PET-OMat-S (machine-learned potential) gives tetragonal BaCuMnO5Y (P4mm) a minimum optical phonon frequency ω_min at the Γ point (imaginary modes negative) of 84.88 cm⁻¹.